crystal	symmetry	case	functional	remark	result	expt.
ZrSe₂/Mo₀.₂₅W₀.₇₅S₂ van der Waals heterostructure	-	-	r²SCAN+rVV10 with HSE06 band edges	-	electron barrier from the lower sheet into the upper -0.989 eV	-
SrCuAs(0001)/hexagonal BN(0001) heterojunction	-	-	r²SCAN+rVV10 with HSE06 band edges	-	valence offset (film less substrate) 5.46 eV; conduction offset (film less substrate) 0.469 eV	-
SrTiSi2O7	Cmcm	-	r2SCAN meta-GGA	-	energy of formation -3.22 eV/atom	-
Mg₂Sn(111)/GaAs(111)A stack, fit 3	-	-	r²SCAN+rVV10	-	work of separation 1.00 J/m²; shortest distance across 2.72 Å; interface dipole -1.00 eV	-
P3121 Te(10-10) on Fm-3m SrO(100)	-	-	r²SCAN+rVV10 with HSE06 band edges	-	valence offset (film less substrate) 1.39 eV; conduction offset (film less substrate) -2.97 eV	-
Sn(100)/Cu₂ZnGeSe₄(001) stack, fit 2	-	-	r²SCAN+rVV10	-	shortest distance across 2.59 Å; interface dipole -0.423 eV	-
Fd-3m Ge(100) on I41/amd Mg2NF(001)	-	-	r²SCAN+rVV10	-	work of separation 1.49 J/m²; shortest distance across 2.19 Å; interface dipole 2.45 eV	-
Sc₂S₃(001)/LiAlGe(110) heterojunction	-	-	r²SCAN+rVV10 with HSE06 band edges	-	valence offset (film less substrate) -1.66 eV; conduction offset (film less substrate) -0.0505 eV	-
osbornite (TiN)	-	-	r2SCAN meta-GGA	-	theoretical band gap 0.00 eV	band gap 0 eV (rock-salt (B1), a metal, no gap)
C2/c Bi2Se3O10(100) on R-3m Bi2Se3(0001)	-	-	r²SCAN+rVV10 with HSE06 band edges	-	valence offset (film less substrate) -3.21 eV; conduction offset (film less substrate) 1.26 eV	-
LaScO3/SrZrO3 on LaScO3(001)	-	-	a dielectric-dependent hybrid with spin–orbit coupling	-	hole barrier from the first layer into the second 0.536 eV; theoretical first layer's gap 6.17 eV; theoretical second layer's gap 5.90 eV	-
HgCdTe₂(001) [zincblende (100)]/Ag₂SiS₃(001) heterojunction	-	-	r²SCAN+rVV10 with HSE06 band edges	-	valence offset (film less substrate) 0.828 eV; conduction offset (film less substrate) -1.25 eV	-
Zr(0001) on BaO-ended BaZrO3(001) (cubic perovskite structure)	-	-	r²SCAN+rVV10	this method failed a lab check: a work of adhesion's change between two substrates	work of separation 1.42 J/m²; work of adhesion (at most twice the metal's surface energy) 1.42 J/m²; contact angle 106 degrees	-
CuAlS₂(110)/Si(100) heterojunction, fit 3	-	-	r²SCAN+rVV10 with HSE06 band edges	-	valence offset (film less substrate) -1.15 eV; conduction offset (film less substrate) 0.873 eV	-
Zn2PN3	Cmc21	-	r2SCAN meta-GGA	-	bulk modulus 195 GPa	-
ZrW₂(110)/trigonal Si₃N₄(101̄0) stack	-	-	r²SCAN+rVV10	-	shortest distance across 1.96 Å; interface dipole -0.414 eV	-
SrTiO₃(100)/CuSbS₂(001) stack	-	-	r²SCAN+rVV10	-	work of separation 0.625 J/m²; shortest distance across 1.93 Å; interface dipole -1.45 eV	-
Ag(100)/PbS(100) stack	-	-	r²SCAN+rVV10	this method failed a lab check: work of separation	work of separation 0.977 J/m²	-
Pm-3m CsBr(110) on P63mc CdS(11-20)	-	-	r²SCAN+rVV10 with HSE06 band edges	-	valence offset (film less substrate) -0.579 eV; conduction offset (film less substrate) 2.80 eV	-
rock-salt CaO	No. 225	-	r2SCAN meta-GGA	-	energy given off on taking up solid Mg 0.00 eV per Mg atom; mass that the first step takes up as Mg 0.0 %	-
LaOCl(001)/BaO(100) stack	-	-	r²SCAN+rVV10	-	work of separation 0.326 J/m²; shortest distance across 3.30 Å; interface dipole 0.161 eV	-
Tl on Cd2SeTe(110)	-	-	r2SCAN meta-GGA	-	interface energy 0.229 J/m²	-
Pt(100)/Mo₂N(001) stack	-	-	r²SCAN+rVV10	-	work of separation 4.31 J/m²; shortest distance across 2.41 Å; contact potential 2.08 eV	-
TiRu(110)/Cu₃NbS₄(110) stack	-	-	r²SCAN+rVV10	-	shortest distance across 2.38 Å	-
MoSi2-type TaNi₂	-	partner: Zn(0001)	a learned potential, on a structure that it relaxed and DFT didn't	-	work of adhesion to Zn(0001) by a learned potential, on a structure that it relaxed and DFT didn't 2.93 J/m²; wetting ratio with Zn(0001) by a learned potential, on a structure that it relaxed and DFT didn't 2.43; energy of the interface with Zn(0001) by a learned potential, on a structure that it relaxed and DFT didn't 0.25 J/m²	-
GaAsSb (Sb content 87.5%)/In₀.₁₂₅Al₀.₃₁₂₅Ga₀.₅₆₂₅As₀.₁₂₅Sb₀.₈₇₅ interface on a (001) AlAs₀.₂₅Sb₀.₇₅ substrate	-	-	HSE06 with spin–orbit coupling	-	electron barrier from the first layer into the second 0.239 eV; hole barrier from the first layer into the second 0.0652 eV; theoretical first layer's gap 0.581 eV; theoretical second layer's gap 0.885 eV	-
PtCoO₂(011̄2)/LaOS(110) stack	-	-	r²SCAN+rVV10	-	shortest distance across 2.26 Å; interface dipole 1.70 eV	-
GdNbO₄(110)/AlTaO₄(010) stack	-	-	r²SCAN+rVV10	-	work of separation 1.49 J/m²; shortest distance across 1.82 Å; interface dipole -1.73 eV	-
Pt₂Si/CdZnTe₂(001) interface	-	-	r2SCAN meta-GGA	-	interface energy 0.953 J/m²	-
Pnnm FeP2(010) on P63/mmc MoS2(0001)	-	-	r²SCAN+rVV10 with HSE06 band edges	-	valence offset (film less substrate) -0.788 eV; conduction offset (film less substrate) -0.620 eV	-
Pd₂Ge/GaSb(001) interface	-	-	r²SCAN with HSE06 band edges	this method failed a lab check: a barrier's change between two contacts on one III–V crystal; this method failed a lab check: a barrier's change between two nitrides or other such compounds on Si or Ge	electron barrier 0.412 eV; hole barrier 0.125 eV	-
Fm-3m NaF(100) on P4/mbm KAlF4(001)	-	-	r²SCAN+rVV10	-	work of separation 0.194 J/m²; shortest distance across 2.83 Å; interface dipole 0.624 eV	-